Computed values

According to PET-OMAD-S (machine-learned potential), SnGeSb4Te8 [Cm, no. 8] has an enthalpy of formation of -0.05 eV atom⁻¹. At the r²SCAN level, C40 tungsten disilicide (+1.5% isotropic strain within the (10-10) plane) shows a calculated bandgap of 0.17 eV. Experiment gives WSi2 (hexagonal, P6222) a band gap of 0.4 eV (film, from temperature dependence of resistivity, resistivity versus temperature). At the GGA-PBEsol level, ordered Hf0.2Ti0.8N [Immm, no. 71] shows an enthalpy of formation of -1.94 eV atom⁻¹. According to GFN1-xTB (tight binding), HfTi3VN5 [Cm, no. 8] (biaxially strained by +2% in the (100) plane, cell otherwise fixed) has an E_strain of 13.08 meV atom⁻¹ and a half-trace of the in-plane stress tensor (compression negative) of 9.896 GPa. According to GGA-PBE, pyrochlore lutetium titanate (remark: doubtful: it includes the strain energy of another functional's geometry) has an enthalpy of formation of -3.28 eV atom⁻¹. At the GGA-PBEsol level, spinel cadmium gallate [Fd-3m, no. 227] (remark: without LO-TO splitting) shows a highest phonon wavenumber at q = 0 (without LO–TO splitting) of 693 cm⁻¹. According to r²SCAN, Na2O [Pn-3m] (on the lattice of Ag2O) has a calculated Eg (direct) of 1.208 eV. According to LDA, a two-dimensional crystal of HfVS4 has a magnetization M of 0.14 μB/atom. At the LDA level, Cr2MoN3 [Immm, no. 71] shows an enthalpy of formation of -0.60 eV atom⁻¹. At the PET-OMat-S (machine-learned potential) level, tungsten trisulfide [Imma, no. 74] (biaxially strained by +2% in the (010) plane, cell otherwise fixed) shows an E_strain of 10.23 meV atom⁻¹ and a half-trace of the in-plane stress tensor (compression negative) of 3.807 GPa. At the SevenNet-0 (machine-learned potential) level, TiIr3O8 [Cmmm, no. 65] (remark: without LO-TO splitting) shows a highest phonon wavenumber at q = 0 (without LO–TO splitting) of 690 cm⁻¹. At the r²SCAN level, TiSn3S4Se4 [C2/m] (+2.4% uniaxial strain along [001]) shows a lattice constant a of 12.61 Å, a b of 7.686 Å, a unit cell dimension c of 7.498 Å, a calculated density of 4.703 g/cm³, a mean NN distance of 2.564 Å and a shortest S–X distance (X in the first shell) of 2.480 Å. At the GGA-PBEsol level, Ru2CoSn [Fm-3m, no. 225] shows a lowest Γ-point phonon frequency excluding acoustic modes (imaginary reported as negative) of 180.1 cm⁻¹. According to r²SCAN, a two-dimensional crystal of ordered GaSe0.5S0.5 (remark: doubtful) has an electron affinity χ of 3.71 eV. At the GGA-PBEsol level, Sr2TiMnO6 [P4/mmm, no. 123] (+1.6% isotropic strain within the (001) plane) (remark: not the ground state; doubtful) shows a near-Fermi-level density of states (DOS, window half-width ≈ 0.2 eV) of 0.107 states/eV per atom and a spin polarisation near the Fermi level of 95.89 %. At the GGA-PBE level, W3Re [P2/m, no. 10] (+2% isotropic strain within the (001) plane) shows a near-Fermi-level density of states (DOS, window half-width ≈ 0.2 eV) of 0.740 states/eV per atom, a mean magnitude of the group velocity on the Fermi surface of 5.815 10⁵ m/s, an E_strain of 20.13 meV atom⁻¹ and a half-trace of the in-plane stress tensor (compression negative) of 9.966 GPa. At the WC level, TiReB [Fmmm, no. 69] shows a near-Fermi-level density of states (DOS, window half-width ≈ 0.2 eV) of 0.409 states/eV per atom. According to GGA-PBEsol, defect chalcopyrite cadmium aluminum selenide (+1.6% isotropic strain within the (001) plane) has an ε(0) of 9.4. According to GGA-PBE, Lu4FeGe8 [Pmm2, no. 25] has an average volume per atom of 19.4 Å³/atom. At the GGA-PBEsol level, Ag2As2S3Te3 [Cm, no. 8] shows a density of states at the Fermi level of 0.187 states/eV per atom. According to GGA-PBE, ZrTaC2 [P4/mmm, no. 123] has a near-Fermi-level density of states (DOS, window half-width ≈ 0.2 eV) of 0.286 states/eV per atom and a mean magnitude of the group velocity on the Fermi surface of 7.427 10⁵ m/s. At the r²SCAN level, Sr2ZrRuO6 [I4/m] (-4.5% biaxial strain in the (001) plane) shows a magnetization M of 0.20 μB/atom. At the r²SCAN level, Pb3ZrTi2O9 [Cmmm] (at 2 GPa) (remark: doubtful) shows a hole eff. mass (directional harmonic avg.) of 0.501 m0. According to PET-OMat-S (machine-learned potential), L12 PtFe3 [Pm-3m] has a lowest Γ-point phonon frequency excluding acoustic modes (imaginary reported as negative) of 132.1 cm⁻¹. At the PET-MAD-S 1.6 (machine-learned potential) level, TiNbSi2 [P4/mmm] (remark: without LO-TO splitting) shows a highest phonon wavenumber at q = 0 (without LO–TO splitting) of 401 cm⁻¹. According to AM05, YMn3V3Ge6 [P6mm, no. 183] has a near-Fermi-level density of states (DOS, window half-width ≈ 0.4 eV) of 0.613 states/eV per atom, a spin polarisation near the Fermi level of 20.02 % and a largest on-site spin moment of 1.983 Bohr magnetons. At the GGA-PBEsol level, Cu2Pt [Immm, no. 71] shows an average volume per atom of 12.7 Å³/atom. At the PBE+D3(BJ) level, NbW3Se8 [Pmm2] (-1% biaxial strain in the (010) plane) (remark: doubtful) shows a near-Fermi-level density of states (DOS, window half-width ≈ 0.4 eV) of 0.273 states/eV per atom. At the GGA-PBEsol level, CrFe4B2Si [I4/mcm, no. 140] (external pressure of 2.5 GPa) shows a magnetization M of 0.71 μB/atom. At the GGA-PBE level, TaNbO5 [Pm, no. 6] (-1.5% axial strain in the [001] direction) (remark: doubtful) shows a hole eff. mass (directional harmonic avg.) of 2.088 m0. According to GGA-PBE, CaCu5 [F-43m] has an average volume per atom of 14.9 Å³/atom. According to PBEsol+U, copper(I) selenide [Pn-3m, no. 224] has a calculated Eg (direct) of 2.218 eV. Experimentally, Cu2Se (fluorite, Fm-3m) has a band gap of 1.2 eV (300 K, direct, uncertain).